| formula | space group | system | functional | remark | result |
|---|---|---|---|---|---|
| hexagonal lanthana | P-3m1, no. 164 | Co substituting for La, charge +3, spin 5/2, about Cs symmetry, nucleus: La with 6 O at 2.33 to 2.63 Å, 3.56 Å from the atom with the most spin | DD-PBE0 on HSE06 geometries | a lower, rearranged state exists | Voronoi spin population of the atom 0.002 electrons |
| dissociation of adsorbed CH3OH into adsorbed CH3O and H on O-precovered Ru(0001) (5.9 O atoms per nm²) | - | A = 1.02 nm² | rev-vdW-DF2 | not checked against measurements | surface reaction energy ΔE, each adsorbate in its own cell 0.17 eV |
| Sc2O3 (amorphous) | - | one Kr atom | PBE0-D3(BJ) on r2SCAN+rVV10 geometries | not checked against measurements; a learned potential made the glass; in some cells a lower path may be missing, or counted from a lower form of the glass, or one of the path's saddles is unconfirmed, so the barrier may be too low | median permeation barrier over 5 cells (highest point on the lowest-barrier path through the glass, relative to the free gas) 5.78 eV; median diffusion barrier over 5 cells (highest point on the lowest-barrier path through the glass, relative to the lowest-energy site) 3.00 eV |
| gas-phase dissociative ionization e⁻ + Ag(Me-amd) → Ag + Me-amd⁺ (rearranged) + 2 e⁻ | - | Me-amd: N,N'-dimethylacetamidinato | CCSD(T)//ωB97X-D3(BJ) | not checked against measurements | 0 K thermochemical threshold energy 10.26 eV |
| (0001) face of beta-Si3N4 carrying 6.0 NH2 sites and 6.0 NH sites per nm² | - | band of the Si-N stretch of NH2 bonded to Si (one mode per cell) at the reacting site after the step N-H* + SiMe2(NMe2)2 → N-SiMe(NMe2)2* + CH4, simulation cell of 1.5 nm² | PBEsol | not checked against measurements; the product may have lower forms; rough, from few k-points | IR intensity per cell summed over both in-plane directions 190 km/mol |
| Pbcn Hf0.5Zr0.5O2 (111) slab in vacuum (5 cation layers) | - | Miller indices for a 4.9 × 5.7 × 5.2 Å cell, alternating Hf and Zr planes, relaxed in-plane lattice, areas of the as-cut cell, unpassivated | PBEsol on r2SCAN+rVV10 geometries | not checked against measurements; the film left that phase as it relaxed, and what it became depends on the search | slab energy in excess of the bulk crystal divided by the total area of both surfaces 0.614 J/m2; excess energy over the monoclinic bulk crystal (space group P21/c) 331.4 meV per cation; magnitude of the vacuum-level step across the film 0.01 eV |
| Mn substituting for Al at the Σ7 (321)[-111] symmetric tilt grain boundary in CsCl-type NiAl | - | 1.09 solute atoms per nm² | LDA | - | local magnetic moment on the Mn solute 3.36 μ_B |
| gas-phase formation of Ni(CH2CHCH2)(PH2) and CH3CHCH2 from Ni(CH2CHCH2)2 and PH3 by protonolysis | - | - | PBE0-D3(BJ)//ωB97X-D3(BJ) | the same calculation in ωB97M-V missed its lab check on transition metals' reaction enthalpies | enthalpy of reaction at 298 K 61.1 kJ mol⁻¹ |
| indium gallium oxide (amorphous, 1 In per 1 Ga) | - | O atom (bonded to 2 In and 1 Ga; to 3 In and 1 Ga without the defect; 3.33 Å from the defect) at interstitial H (charge -1; as a hydroxyl; nearest metals In at 2.4 Å, Ga at 2.6 Å, In at 2.8 Å, Ga at 3.1 Å and Ga at 3.3 Å) | r2SCAN | such values missed their lab check; a learned potential made the glass; metals trap two of the electrons, and in HSE06 such forms are almost never as stable as charge +1 | C_Q(¹⁷O) 5.49 MHz; EFG asymmetry parameter η 0.65 |
| Si3H8(a) → SiH3SiHSiH3(a) + H(a) on Si-terminated CoSi2(111) predosed to a coverage of 9.0 Cl atoms/nm² | - | A = 1.12 nm² | optB88-vdW//rev-vdW-DF2 | not checked against measurements; the surface itself rearranges; the layer rearranges into a higher form than its reference, and a lower one may exist; may include a further rebuilding of the surface | surface reaction energy ΔE, each adsorbate in its own cell 1.27 eV |
| cubic diamond (carbon) | - | defect pair of Be at a substitutional site and Ge at a substitutional site, charge -1, spin 1/2, about C3v symmetry, nucleus: C with 4 C at 1.53 to 1.55 Å, 4.95 Å from the atom with the most spin, mean of 3 alike | r2SCAN on HSE06 geometries | - | Voronoi spin population of the atom 0.017 electrons |
| tetragonal Al3Ru2 | I4/mmm, no. 139 | vacancy-assisted W migration, substitutional on the Ru site, paired with a Ru vacancy, chemical potentials limited by the elemental phases or spontaneous vacancy formation, competing compounds neglected | optB86b-vdW on r2SCAN geometries | the same calculation in r2SCAN missed its lab check; an upper bound; diffusion in real samples may be far faster | diffusion activation energy at the equilibrium vacancy concentration under Ru-rich conditions 5.26 eV; diffusion activation energy at the equilibrium vacancy concentration under Al-rich conditions 3.59 eV |
| gallium zinc oxide (amorphous, 5 Ga per 1 Zn) | - | O atom (bonded to 3 Ga at 1.88 to 1.95 Å), pristine, quenched model 4 | r2SCAN with semicore states | such values missed their lab check; a learned potential made the glass | C_Q(¹⁷O) 6.23 MHz |
| gaseous W(OMe)3 | - | name: trimethoxotungsten | G0W0@ωB97X-D3(BJ)//ωB97X-D3(BJ) | not checked against measurements | IE of occupied level 7, numbered from the top with degenerate levels merged 11.9 eV; IE of occupied level 8, numbered from the top with degenerate levels merged 12.2 eV; IE of occupied level 9, numbered from the top with degenerate levels merged 14.8 eV; IE of occupied level 10, numbered from the top with degenerate levels merged 15.2 eV; IE of occupied level 11, numbered from the top with degenerate levels merged 15.5 eV; IE of occupied level 12, numbered from the top with degenerate levels merged 15.5 eV |
| cubic Zn3MgSe4 | P-43m, no. 215 | La substituting for Mg, alloy with ordered site occupancies | r2SCAN | - | shortest La–Se separation, defect charge +1 2.83 angstrom; displacement of La from the lattice site in charge state +1 0.04 angstrom |
| α-cristobalite SiO2(101) with 4.9 single silanols per nm² | - | reaction O-SiH3* + MeNH2 → O-SiH2(NHMe)* + H2 (co-reactant's ligand exchange; following O-H* + SiH3(NiPr2) → O-SiH3* + HNiPr2; the grafted Si is bonded to one O of the surface), 1.63 nm² cell | transition-state theory on HSE06-D3(BJ)//r2SCAN+rVV10 | r2SCAN+rVV10 missed its lab check on barriers; a higher saddle may lie on the way | log10 of the first-order rate constant in s⁻¹ for barrier crossing from the adsorbed state at 300 °C -0.5; log10 of the first-order rate constant in s⁻¹ for barrier crossing from the adsorbed state at 400 °C 1.1 |
| CH3 on Al/Co-terminated CoAl(110) with 6.6 preadsorbed Cl atoms/nm² | - | A = 0.91 nm² | rev-vdW-DF2 | this method missed its lab check on clean surfaces | adsorption energy, with more negative values meaning stronger binding -1.57 eV; coverage-induced change in adsorption energy from the clean surface (positive if weaker) 0.73 eV |
| a-InGaZnO (In:Ga:Zn = 10:1:1) | - | Ga atom (bonded to 5 O at 1.91 to 2.02 Å), pristine, quenched model 6 | r2SCAN with semicore states | such values missed their lab check; a learned potential made the glass; the sign means little, as η is near 1 | ⁷¹Ga QCC (C_Q) 20.4 MHz |
| a-InGaZnO (In:Ga:Zn = 2:2:1) | - | O atom (neighbours Ga at 1.86 Å (which has 4 O), Ga at 1.90 Å (5 O), In at 2.14 Å (6 O)), defect-free quenched configuration #6, spectral broadening 1 eV, measured ZnO peak used as the energy calibration standard | r2SCAN with half a core hole | not checked against measurements; a learned potential made the glass | O K-edge absorption cross section at the 1st of 3 peaks 1.01 Mb; O K-edge XAS intensity at the top of peak 2 of 3 (as a cross section) 0.93 Mb; maximum cross-section of the 3rd of 3 peaks in the O K-edge absorption spectrum 0.89 Mb |
| Se vacancy with added NH near the interface of amorphous HfO2 on monolayer WSe2 | - | d = 1.6 Å from interface 1 into ML WSe2 | HSE06+D3(BJ) | one site in one model; one charge is only metastable; the passivant doesn't stay bonded at the defect; this method missed its lab check | ε(+2/+1) − E_VBM (monolayer WSe2) -0.19 eV; ε(+1/0) − E_VBM (monolayer WSe2) -0.05 eV |
| SiH2CH3 on CoSi(100) with mixed Co/Si termination and an iPr-amd precoverage of 1.3 per nm² | - | 1.56 nm² cell, iPr-amd: N,N'-diisopropylacetamidinate | r2SCAN+rVV10//rev-vdW-DF2 | the same calculation in rev-vdW-DF2 missed its lab check on clean surfaces; the slab's lower magnetic state isn't used; the clean surface's cell may differ in width | coverage-induced change in adsorption energy from the clean surface (positive if weaker) -0.05 eV |
| reactant complex of the gas-phase ligand exchange Pt(acac)2 + Al(CH3)2Cl → Pt(acac)Cl + Al(acac)(CH3)2 | - | singlet; acac: acetylacetonate | ωB97X-D3(BJ) | - | Al–O distance (bond formed in the reaction) 1.98 angstrom; Al-O MBO (bond formed on reaction) 0.43 |
| Zn2SiO4 (amorphous) | - | reaction Zn-O + HF → Zn-F + H-O of one molecule with one Zn-O bond, a single bond of length 2.01 Å selected for low TS energy, target Zn bound to 4 O, departing O bound to 1 Si plus 3 Zn at 106°, 112° and 113° from the bond | r2SCAN+rVV10 | this method missed its lab check on reaction energies; a learned potential made the glass; other bonds change too; the search is unsure in glasses with a metal; the molecule falls apart with no barrier; includes a lasting rearrangement of the glass | ΔrE relative to the infinitely separated molecule and glass, negative if exoergic -1.14 eV |
| amorphous In-Ga oxide (In:Ga = 1:5) | - | O atom (bonded to 1 In and 2 Ga; 2.62 Å from the defect) at interstitial H (charge -1; as H on metal; nearest metals Ga at 1.6 Å, Ga at 2.9 Å, In at 3.4 Å, In at 3.4 Å and Ga at 3.5 Å) | LAK on r2SCAN geometries | such values missed their lab check; a learned potential made the glass; usually not the lowest form at this charge | C_Q(¹⁷O) 5.81 MHz |
| gaseous IrMe | - | name: methyliridium | G0W0@ωB97X-D3(BJ)//ωB97X-D3(BJ) | not checked against measurements | IE of occupied level 1, numbered from the top with degenerate levels merged 7.9 eV; IE of occupied level 2, numbered from the top with degenerate levels merged 8.7 eV; IE of occupied level 3, numbered from the top with degenerate levels merged 8.9 eV; IE of occupied level 4, numbered from the top with degenerate levels merged 9.7 eV; IE of occupied level 5, numbered from the top with degenerate levels merged 10.3 eV; IE of occupied level 6, numbered from the top with degenerate levels merged 11.6 eV |
| aluminum nitride | - | defect pair of Ti substituting for Al and Y substituting for Al, charge 0, spin 1/2, about Cs symmetry, nucleus: Al with 4 N at 1.88 to 1.92 Å, 2.99 Å from the atom with the most spin | HSE06 | the isotropic part lacks core polarization | ²⁷Al Fermi contact coupling A_iso 20.9 MHz; ²⁷Al dipolar hyperfine coupling b (A∥ = a_iso + 2b) 0.83 MHz |
| Ag | Fm-3m | Ag vacancy at the coherent twin boundary on (111) | PBEsol on rescaled r2SCAN geometries (VASP) | not checked against measurements | segregation energy at the site closest to the fault plane (negative = bound) 0.001 eV |
| reaction CoCp2(g) + CH3CH2OH(g) → Co(s) + 2 CpH(g) + CH3CHO(g) | - | - | optB88-vdW//rev-vdW-DF2 | this method missed its lab check, putting depositions too far uphill | reaction energy (electronic) 0.44 eV; Gibbs free energy of reaction at 200 °C and 1 bar partial pressure of each gas -0.45 eV; Gibbs free energy of reaction at 300 °C and 1 bar partial pressure of each gas -0.62 eV; Gibbs free energy of reaction at 400 °C and 1 bar partial pressure of each gas -0.77 eV |
| AlH(CH3)Cl adsorbate on the Al/Ru-terminated RuAl(110) facet | - | - | RPBE//rev-vdW-DF2 | the same calculation in rev-vdW-DF2 missed its lab check on binding energies | ΔG_ads (harmonic approximation, 200 °C, 10 Pa) -0.80 eV; ΔG_ads (harmonic approximation, 300 °C, 10 Pa) -0.54 eV; ΔG_ads (harmonic approximation, 400 °C, 10 Pa) -0.29 eV |
| hexagonal osmium | P63/mmc, no. 194 | beryllium impurity atoms dissolved | optB86b-vdW on r2SCAN geometries | the same calculation in r2SCAN missed its lab check on differences between solutes | equilibrium activation enthalpy of vacancy-assisted diffusion, with its most stable site as the zero of energy 5.35 eV |
| product-side complex in the gas-phase protolytic ligand exchange Hf(CH3O)4 + HCOOH → Hf(CH3O)3(HCOO) + CH3OH | - | spin-zero state | ωB97X-D3(BJ) | - | interatomic distance R(Hf-O) for the bond cleaved during the reaction 2.34 angstrom; Hf–O Mayer BO (bond cleaved in the reaction) 0.34; interatomic distance R(H-O) for the bond cleaved during the reaction 3.40 angstrom; H–O Mayer BO (bond cleaved in the reaction) 0.00; Hf–O distance (bond formed in the reaction) 2.27 angstrom; Hf-O MBO (bond formed on reaction) 0.91 |
| baddeleyite-type hafnia | - | Ta substituting for Hf | DD-RSH-CAM | spin-orbit coupling matters here, and is left out; less sure for a partly filled d or f shell; a charge may not be stable; this method missed its lab check | (-3/-1) level's depth below the conduction band minimum 0.06 eV |